Calculated properties

Task: estimate the r2SCAN result for substitutional Mo on the Ni site at the NiSi₀.₅Ge₀.₅(10-1)/Si₀.₅Ge₀.₅(111) interface (0.94×10¹⁴ atoms/cm²) (remark: an idealized interface; this method failed its lab check).
Answer: dopant energy at the interface relative to that in bulk NiSi₀.₅Ge₀.₅ -0.95 eV and ΔΦBn (doped − undoped) 0.11 eV

Q: What does r2SCAN give for the Mn-for-Ga or Mn-for-In substitution at the heterointerface of In₀.₅Ga₀.₅As on (001)-oriented InP (1.43×10¹⁴ atoms/cm²)?
A: The dopant energy at the interface relative to that in bulk InP is -0.08 eV, the dopant energy at the interface relative to that in bulk In₀.₅Ga₀.₅As is 0.05 eV and the partitioning energy (bulk In₀.₅Ga₀.₅As minus bulk InP) is -0.13 eV.

Q: What does HSE06 give for Mg in place of Ga at the interface of Au(001) on GaAs(001) (1.56×10¹⁴ per cm²) (remark: an idealized interface; the same calculation in r2SCAN failed its lab check on Si and Ge)?
A: The dopant energy at the interface relative to that in bulk GaAs is -1.10 eV.

Task: estimate the r2SCAN result for In_Ge at the GeO₂/Ge(001) heterointerface (1.55×10¹⁴ atoms/cm²) (remark: a nearly equal site gives another shift; a lone dopant may differ; an idealized interface; this method failed its lab check).
Answer: impurity energy at the interface relative to the Ge interior -0.17 eV

Task: estimate the r2SCAN result for Sb in place of As or P at the interface of In0.5Ga0.5As on InP(001) (1.43×10¹⁴ per cm²).
Answer: dopant energy at the interface relative to that in bulk InP -0.06 eV, dopant energy at the interface relative to that in bulk In₀.₅Ga₀.₅As 0.04 eV, partitioning energy (bulk In₀.₅Ga₀.₅As minus bulk InP) -0.10 eV and band offset shift (In₀.₅Ga₀.₅As − InP) 0.01 eV

Task: estimate the r2SCAN result for Se_(Ge,Si) at the CoSi₂(001)/Si₀.₅Ge₀.₅(001) interface (1.62×10¹⁴ atoms/cm²) (remark: the contact is strongly strained; a lone dopant may differ; an idealized interface; this method failed its lab check).
Answer: dopant energy at the interface relative to that in bulk Si₀.₅Ge₀.₅ -1.36 eV, dopant energy at the interface relative to that in bulk CoSi₂ -1.13 eV and partitioning energy (bulk CoSi₂ minus bulk Si₀.₅Ge₀.₅) -0.23 eV

Q: What does HSE06 give for La substituting for Ti at the C49-TiSi₂(021)/Si(110) interface (1.19×10¹⁴ atoms/cm²) (remark: the contact is strongly strained; an idealized interface; the same calculation in r2SCAN failed its lab check)?
A: The segregation energy from bulk C49-TiSi₂ is -3.26 eV.

Task: estimate the r2SCAN result for Mg substituting for Ga at the Pt(110)/β-Ga₂O₃(100) interface (0.94×10¹⁴ atoms/cm²) (remark: the reference site may not be converged; an idealized interface; this method failed its lab check on Si and Ge).
Answer: E_seg from bulk β-Ga₂O₃ -0.88 eV

Task: estimate the r2SCAN result for O_As substitutional defect at the interface between Au(001) and GaAs(001) (1.56×10¹⁴ atoms/cm²) (remark: an idealized interface; this method failed its lab check on Si and Ge).
Answer: dopant energy at the interface relative to that in bulk GaAs -1.10 eV and ΔΦBn (doped − undoped) -0.25 eV

Q: What does HSE06 give for CoSi₂(111)/Si(111) interface (type B) with Pd substituted for Co (1.95×10¹⁴ atoms/cm²) (remark: the contact is strongly strained; an idealized interface; the same calculation in r2SCAN failed its lab check)?
A: The dopant energy at the interface relative to that in bulk CoSi₂ is 0.62 eV.

Task: estimate the HSE06 result for NiSi(101)/Si(111) interface with interstitial Cu (1.95×10¹⁴ atoms/cm²) (remark: another sort of site lies lower; a lone dopant may differ; an idealized interface; the same calculation in r2SCAN failed its lab check).
Answer: impurity energy at the interface relative to the Si interior -1.83 eV, dopant energy at the interface relative to that in bulk NiSi -1.90 eV, partitioning energy (bulk NiSi minus bulk Si) 0.07 eV and ΔΦBn (doped − undoped) 0.13 eV

Task: estimate the r2SCAN result for Al_Si at the IrSi(001)/Si(111) interface (1.3×10¹⁴ atoms/cm²) (remark: another sort of site lies lower; the contact is strongly strained; an idealized interface; this method failed its lab check).
Answer: impurity energy at the interface relative to the Si interior -1.48 eV, dopant energy at the interface relative to that in bulk IrSi -0.40 eV and partitioning energy (bulk IrSi minus bulk Si) -1.08 eV

Task: estimate the r2SCAN result for P in place of Si at the interface of SiO2 on Si(111), abrupt model (0.65×10¹⁴ per cm²) (remark: an idealized interface; this method failed its lab check).
Answer: impurity energy at the interface relative to the Si interior -0.34 eV

Q: What does HSE06 give for N_C at the TiC(111)/4H-SiC(0001) interface (3.05×10¹⁴ atoms/cm²) (remark: the reference site may not be converged; a lone dopant may differ; an idealized interface; the same calculation in r2SCAN failed its lab check on Si and Ge)?
A: The dopant segregation energy, 4H-SiC bulk to interface is -2.22 eV, the dopant energy at the interface relative to that in bulk TiC is 0.25 eV and the impurity partitioning energy in TiC with respect to bulk 4H-SiC is -2.48 eV.

Q: What does r2SCAN give for aluminum occupying the gallium site at the boundary between the InAs layer and the underlying GaSb(001) (1.33×10¹⁴ atoms/cm²)?
A: The dopant energy at the interface relative to that in bulk GaSb is -0.02 eV and the band offset shift (InAs − GaSb) is -0.01 eV.

Task: estimate the r2SCAN result for Co substituting for Ti at the C49-TiSi₂(010)/Si(001) interface (1.69×10¹⁴ atoms/cm²) (remark: another sort of site lies lower; the contact is strongly strained; a lone dopant may differ; an idealized interface; this method failed its lab check).
Answer: segregation energy from bulk C49-TiSi₂ -1.70 eV